[HSE] m-HfO₂, barium substituting for hafnium neighboring an oxygen vacancy defect, 3-fold Hf-coordinated O site, mean distance 2.08 Å, total magnetic moment 0 μB for q = 0 and 1 μB for q = -1: mass-weighted displacement ΔQ between charge states 0 and -1 = 4.15 amu^½ Å, maximum atomic displacement between charge states 0 and -1 = 0.39 Å